With r2SCAN+U+rVV10, we obtain for monoclinic Fe₂MgI₈ in C2/m an electrons per atom (filled shells, Fe 3d) of 6.1, a band centre from the valence band top (filled shells, Fe 3d) of -5.44 eV, an electrons per atom (filled shells, I 5p) of 5.4 and a band centre from the valence band top (filled shells, I 5p) of -1.51 eV.

With r²SCAN, we obtain for WC-type HfS in P-6m2 an electrons per atom (filled shells, Hf 5d) of 3.2, an electrons per atom (filled shells, S 3p) of 4.5 and a band centre from the Fermi level (filled shells, S 3p) of -5.99 eV.